DFT results

[PBEsol on r2SCAN geometries] an extra Y atom in amorphous silicon oxycarbide with 9% C and no H, mean over cells' lowest sites (remark: not checked against measurements; the glass is a bond-switching model; a charge between them is left out, as it didn't stay on the guest): transition level above valence band (+3/+1) = 1.68 eV
[HSE] rhombohedral BaTiO3 [R3m], Ir on Ti's site (remark: spin-orbit coupling matters here, and is left out; less sure for a partly filled d or f shell; a charge may not be stable; the host's gap is unsure): transition level above valence band (+4/+3) = 0.16 eV, transition level below conduction band (+4/+3) = 3.99 eV, transition level above valence band (+1/0) = 1.86 eV, transition level below conduction band (+1/0) = 2.29 eV, transition level above valence band (0/-1) = 1.98 eV, transition level below conduction band (0/-1) = 2.17 eV
[r2SCAN with HSE06 band edges] ordered Ga0.75Al0.25P [#215], interstitial ruthenium (Ru_i), ordered alloy (remark: a lower state may be missing; less sure for a partly filled d or f shell): transition level above valence band (+2/+1) = 0.62 eV, transition level below conduction band (+2/+1) = 1.67 eV, transition level above valence band (+1/0) = 1.05 eV, transition level below conduction band (+1/0) = 1.24 eV
[HSEsol] rock-salt magnesium oxide, substitutional scandium impurity at the magnesium site adjacent to a magnesium-site vacancy (Sc_Mg–V_Mg), most stable configuration of each charge state (remark: not checked against measurements): transition level above valence band (0/-1) = 0.69 eV, pressure coefficient of the transition level's height above the valence band (0/-1) = 5 meV/GPa, pressure coefficient of the transition level's depth below the conduction band (0/-1) = 59 meV/GPa
[r²SCAN] 2H-aluminum nitride, substitutional carbon impurity at the nitrogen site adjacent to a substitutional zirconium impurity at the aluminum site (C_N–Zr_Al), most stable configuration of each charge state (remark: not checked against measurements): transition level above valence band (+1/0) = 0.67 eV, pressure coefficient of the transition level's height above the valence band (+1/0) = 2 meV/GPa, pressure coefficient of the transition level's depth below the conduction band (+1/0) = 41 meV/GPa
[HISS] diamond cubic silicon [#227], tellurium at a substitutional site adjacent to interstitial oxygen (Te_Si–O_i), M_tot = 1 μ_B at q = +1, M_tot = 0 μ_B at q = 0 (remark: depends on the cell's size; this method missed its lab check): transition level above valence band (+1/0) = 1.33 eV, transition level below conduction band (+1/0) = 0.09 eV
[HISS] ordered Hf0.5Zr0.5O2 [#7], hafnium-site vacancy (V_Hf), spin magnetic moments of 0 and 1 μB in charge states -2 and -3, respectively, metastable in charge state -3 (remark: one charge is never the lowest (negative U); this method missed its lab check): transition level above valence band (-2/-3) = 2.65 eV, transition level below conduction band (-2/-3) = 3.84 eV
[DD-r2SCAN] zinc-blende GaAs [F-43m], Ni on Ga's site, in its lowest form at each charge: transition level above valence band (-1/-2) = 1.33 eV, pressure coefficient of the transition level's height above the valence band (-1/-2) = 0 meV/GPa, pressure coefficient of the transition level's depth below the conduction band (-1/-2) = 113 meV/GPa [experiment: GaAs (F-43m): defect level above the valence band = 0.2 eV (for Ni, acceptor, Ni2+/Ni3+ level, Ga site, Hall effect and photoionization)]
[r²SCAN] ferroelectric orthorhombic hafnium oxide, native oxygen interstitial (O_i), M_tot = 0 μ_B at q = 0, M_tot = 1 μ_B at q = -1 (remark: one charge is never the lowest (negative U); this method missed its lab check): transition level above valence band (0/-1) = 1.86 eV, transition level below conduction band (0/-1) = 3.07 eV
[HSE] tantalum(V) nitride [#63], substitutional iridium impurity at the tantalum site (Ir_Ta), 8f site, 6-fold N coordination, ⟨d⟩ = 2.09 Å (remark: spin-orbit coupling matters here, and is left out; less sure for a partly filled d or f shell): transition level above valence band (+2/0) = 0.97 eV, transition level below conduction band (+2/0) = 1.31 eV, transition level above valence band (0/-1) = 1.01 eV, transition level below conduction band (0/-1) = 1.27 eV, transition level above valence band (-1/-2) = 1.58 eV, transition level below conduction band (-1/-2) = 0.69 eV
[r²SCAN] interstitial Ge in PSG, P/Si = 0.125, average of the lowest-energy sites of the cells (remark: not checked against measurements; the glass is a bond-switching model; inside a band): transition level above valence band (+3/+2) = -1.20 eV
[HSE06 on r2SCAN geometries] interstitial Ni atom in hydrogenated amorphous carbon (a-C:H) containing 36 at.% H, average of the lowest-energy sites of the cells (remark: not checked against measurements; the glass is a bond-switching model; charge or spin leaves the guest in some cells; an electronic state is unsure; inside a band): transition level above valence band (+2/+1) = -1.37 eV